| Compound | Case | Method | Remark | Result |
|---|---|---|---|---|
| non-crystalline In–Ga–Zn oxide with [In]:[Ga]:[Zn] = 3:1:2 | H on metal at an O vacancy holding two H (charge 0) | LAK on r²SCAN geometries | such values missed their lab check, which had only other elements; a learned potential made the glass; some sites include a lasting rearrangement of the glass | average absolute value of C_Q(²H) across 16 sites 0.060 MHz; unsigned quadrupolar coupling C_Q of the ²H nucleus, lowest value among 16 sites 0.026 MHz; ²H nuclear quadrupole coupling constant C_Q (absolute value, maximum over 16 sites) 0.091 MHz; standard deviation (1σ) of the magnitude of the ²H quadrupolar coupling constant C_Q over 16 sites 0.016 MHz; site-averaged ²H quadrupolar coupling magnitude abs(C_Q) over 6 sites bonded to 2 In 0.057 MHz; size of the quadrupole coupling C_Q of ²H, mean over the 3 sites where it's bonded to 1 In and 1 Zn 0.070 MHz |
| non-crystalline In–Ga–Zn oxide with [In]:[Ga]:[Zn] = 1:1:4 | hydroxyl's H at interstitial H (charge -1; with two electrons trapped on metals) | LAK on r²SCAN geometries | such values missed their lab check, which had only other elements; a learned potential made the glass; most sites may ionize in a larger cell; some sites aren't minima in HSE06; some sites include a lasting rearrangement of the glass; most sites are probably less stable than at charge +1 | average absolute value of C_Q(²H) across 26 sites 0.238 MHz; unsigned quadrupolar coupling C_Q of the ²H nucleus, lowest value among 26 sites 0.138 MHz; ²H nuclear quadrupole coupling constant C_Q (absolute value, maximum over 26 sites) 0.313 MHz; standard deviation (1σ) of the magnitude of the ²H quadrupolar coupling constant C_Q over 26 sites 0.051 MHz; average absolute value of C_Q(²H) across the 5 O–H sites whose O has 1 Ga and 2 Zn bonded neighbors 0.234 MHz; average absolute value of C_Q(²H) across the 3 O–H sites whose O has 1 In and 1 Zn bonded neighbors 0.247 MHz |